[r2SCAN] amorphous InGaZnO4, Zn atom (bonded to 5 O; 3.03 Å from the defect) at an O vacancy holding two H (charge +2; as one H on metal and a hydroxyl; the missing O was bonded to 3 In and 1 Zn; nearest metals Zn at 1.7 Å, In at 2.2 Å, In at 2.3 Å, In at 2.5 Å and Zn at 3.0 Å) (remark: not checked against measurements; a learned potential made the glass; without the cell's charged background, about 0.2 eV higher per unit of positive charge; with the core hole its sign may differ): initial-state Zn 1s core-level shift (CLS) from the mean Zn binding energy in the defect-free film = 0.23 eV, initial-state Zn 1s core-level shift (CLS) from the same atom's binding energy in the pristine structure = 0.21 eV